Compound, Space group, Case, Method, Remark, Result
RuCuAl4, P4/mmm, -, TPSS, -, density of states within about 0.4 eV of the Fermi level 0.367 states/eV per atom
AlGa₂As₂Sb, I4̄m2, "(100)-oriented surface, 4.2 Å thick", MS2, -, electron affinity 3.9 eV
chromium silicon tritelluride, R3̄, "two-dimensional crystal, 2-layer slab", r2SCAN meta-GGA, -, net magnetic moment 0.6 μB/atom
TaScC₂, R3̄m, "B at the C position, 1 out of 14", DFT (PBE), -, density of states within about 0.4 eV of the Fermi level 0.191 states/eV per atom
CdAu, R3̄m, "neutral Cd-on-Au antisite, 32-atom host supercell, Au-rich regime", DFT (PBEsol), -, formation energy 0.3 eV
TaWS2Se2, P3m1, "As substituting for Se (next to 3 Ta), 12.5% As", PBE+D3(BJ), -, lattice constant a 3.272 Å; lattice constant c 12.44 Å; mean distance from the doped site to its 3 nearest neighbours 2.663 Å; change in volume per atom -0.578 %
Ca₂SrF₆, P3̄m1, "(101̄0)-oriented surface, 6.8 Å thick", PW91, -, electron affinity 0.9 eV
scandium orthoaluminate, R3̄c, -, DFT (PBE), doubtful: the cell is unstable against strain in DFT, elastic constant C11 212.2 GPa; elastic constant C12 356.8 GPa; elastic constant C13 83.73 GPa; elastic constant C33 301.9 GPa; elastic constant C44 95.93 GPa
AlGa₂AsSb₂, Imm2, "(010)-oriented surface, 8.5 Å thick", HSE06 hybrid DFT, -, ionization energy 5.1 eV
Zr2InC MAX phase, P63/mmc, "(11-20) surface, 6.7 Å film", DFT (PBEsol), -, density of states within about 0.2 eV of the Fermi level 0.781 states/eV per atom
ordered HfSe₁.₅Te₀.₅, Cm, "two-dimensional crystal, 2-layer slab", PBE+D3(BJ), -, mean distance to the nearest neighbour 2.700 Å; height between the outermost atoms 9.753 Å; mean spacing of the layers 6.301 Å
Rb2Zr3OF12, R-3m, -, DFT (PBEsol), -, theoretical widest gap near the Fermi level 5.692 eV; theoretical gap between filled and empty levels 5.692 eV
TiTaSi4, Amm2, "neutral H interstitial, 30-atom cell, from the pure elements", rev-vdW-DF2, doubtful: it includes the strain energy of another functional's geometry, formation energy 1.4 eV
Ga₂In₅Al₃As₁₀, Pm, -, DFT (PBE), doubtful: it includes the strain energy of another functional's geometry, formation energy -0.3 eV/atom
SnTiZr₂N₄Cl₄, Fmm2, "neutral native Zr interstitial, 36 atoms per supercell, pure elements as reference", MACE-MPA-0+D3(BJ) (machine-learned potential), -, formation energy -1.3 eV
Mo2SiGe, -, "(100) film, about 10 Å thick, with Nb for the outermost Mo", DFT (PBEsol), -, density of states within about 0.2 eV of the Fermi level 0.641 states/eV per atom
HfTiO4, C2/m, "(100) surface, 10.1 Å film", MACE-MPA-0 (machine-learned potential), -, surface energy 0.9 J/m2
CdTeMoO₆, P4̄2₁m, "two-dimensional crystal, 2-layer slab", PBE+D3(BJ), -, electron affinity 4.9 eV
WSeTe, -, "neutral Se vacancy in a sheet, 36 atoms per supercell, pure elements as reference", SevenNet-l3i5 (machine-learned potential), -, formation energy 2.4 eV
VHfSi, P4/nmm, "(100)-oriented surface, 7.2 Å thick", r2SCAN meta-GGA, -, density of states within about 0.2 eV of the Fermi level 0.807 states/eV per atom
Ni₂BaP₂, I4/mmm, "(100)-oriented surface, 4.0 Å thick", vdW-DF-C09, -, work function 4.4 eV
Ga₂NP, P3m1, "(112̄0)-oriented surface, 5.3 Å thick", r2SCAN meta-GGA, -, ionization energy 5.6 eV
ZnCdNF, P3m1, -, SevenNet-0 (machine-learned potential), -, bulk modulus 35 GPa
wurtzite BP, P63mc, "(10-10) surface, 11.0 Å film", AM05, doubtful: it includes the strain energy of another functional's geometry, surface energy 1.6 J/m2